Simulation summary

r²SCAN run on NbHfBa2N4 (No. 99) finished: small-sphere absorption in water over the 400–700 nm range = 4.8 μm²/μm³, small-sphere absorption in water over the 700–1350 nm range = 14 μm²/μm³
r²SCAN run on Pt4Zr3 (No. 148) finished: small-sphere absorption in water over the 400–700 nm range = 13 μm²/μm³, small-sphere absorption in water over the 700–1350 nm range = 4.8 μm²/μm³
r²SCAN+rVV10 run on NiPd2Se6 (C2/m) finished: small-sphere absorption in water over the 400–700 nm range = 16 μm²/μm³, small-sphere absorption in water over the 700–1350 nm range = 4.3 μm²/μm³
r²SCAN run on Ni9NbY2 (No. 123) finished: small-sphere absorption in water over the 400–700 nm range = 8.8 μm²/μm³, small-sphere absorption in water over the 700–1350 nm range = 2.1 μm²/μm³
r²SCAN run on Zn5Pd6Mg (No. 65) finished: small-sphere absorption in water over the 400–700 nm range = 26 μm²/μm³, small-sphere absorption in water over the 700–1350 nm range = 4.8 μm²/μm³
r²SCAN run on Pd2Rh5Fe (No. 139) finished: small-sphere absorption in water over the 400–700 nm range = 8.3 μm²/μm³, small-sphere absorption in water over the 700–1350 nm range = 1.9 μm²/μm³
r²SCAN run on Y2NiSn (P21/m) finished: small-sphere absorption in water over the 400–700 nm range = 21 μm²/μm³, small-sphere absorption in water over the 700–1350 nm range = 5.8 μm²/μm³
r²SCAN run on Cd2PdRhLi4 (No. 115) finished: small-sphere absorption in water over the 400–700 nm range = 24 μm²/μm³, small-sphere absorption in water over the 700–1350 nm range = 4.5 μm²/μm³
r²SCAN run on BaPt3Ga5 (Cmcm) finished: small-sphere absorption in water over the 400–700 nm range = 23 μm²/μm³, small-sphere absorption in water over the 700–1350 nm range = 4.4 μm²/μm³
r²SCAN run on Ag2AuF (P4/mmm) finished: small-sphere absorption in water over the 400–700 nm range = 37 μm²/μm³, small-sphere absorption in water over the 700–1350 nm range = 2.6 μm²/μm³
r²SCAN run on Ir5Mg2GeB2 (No. 127) finished: small-sphere absorption in water over the 400–700 nm range = 12 μm²/μm³, small-sphere absorption in water over the 700–1350 nm range = 7.6 μm²/μm³
r²SCAN run on La3Mg3Pd2Au (P-62m) finished: small-sphere absorption in water over the 400–700 nm range = 24 μm²/μm³, small-sphere absorption in water over the 700–1350 nm range = 5.4 μm²/μm³
r²SCAN run on Co3U2Ge (No. 194) finished: small-sphere absorption in water over the 400–700 nm range = 9.6 μm²/μm³, small-sphere absorption in water over the 700–1350 nm range = 2.8 μm²/μm³
r²SCAN run on HfAg3F8 (No. 221) finished: small-sphere absorption in water over the 400–700 nm range = 2.7 μm²/μm³, small-sphere absorption in water over the 700–1350 nm range = 0.47 μm²/μm³
r²SCAN run on Al2Cu2Y (No. 139) finished: small-sphere absorption in water over the 400–700 nm range = 22 μm²/μm³, small-sphere absorption in water over the 700–1350 nm range = 4.9 μm²/μm³
r²SCAN run on ZnRh2Li3 (No. 70) finished: small-sphere absorption in water over the 400–700 nm range = 15 μm²/μm³, small-sphere absorption in water over the 700–1350 nm range = 4.8 μm²/μm³